* polar Pca2₁ HfO2 containing La on 6.25% of cation sites together with compensating O-site vacancies on 1.56% of O sites, (001) film at 0% biaxial strain, one quasi-random Hf30La2O63 cell, uniform polarization reversal through the tetragonal structure: r2SCAN+rVV10 (remark: this method missed its lab check; the tetragonal structure is distorted; real films switch at far lower fields) forward intrinsic coercive field (maximum-slope estimate from the switching path) 13.8 MV/cm, backward intrinsic coercive field (maximum-slope estimate from the switching path) 10.2 MV/cm